DFT results

## K3HI2 (Pnma)
r2SCAN+rVV10 results
magnetization M: 0.0 μB per atom

## cubic SbTa7 (Im-3m, no. 229)
r2SCAN results
magnetization M: 0.0 μB per atom

## orthorhombic DyNi4Si (Cmmm, no. 65)
r2SCAN results
remark: 4f moments left out
magnetization M: 0.0 μB per atom

## tetragonal Ge2Hf2SbTe (P4mm, no. 99)
r2SCAN results
magnetization M: 0.0 μB per atom

## monoclinic Se2Te4W3 (C2/c, no. 15)
r2SCAN+rVV10 results
magnetization M: 0.0 μB per atom

## monoclinic AuBGe30Ni26Pt5Sn (Pm, no. 6)
r2SCAN results
magnetization M: 0.0 μB per atom

## triclinic N2O3Zr3 (P-1, no. 2)
PBEsol results
magnetization M: 0.0 μB per atom

## tetragonal Ba24FO31TcZr3 (P4mm, no. 99)
r2SCAN results
remark: the magnetic order is undecided
magnetization M: 0.1 μB per atom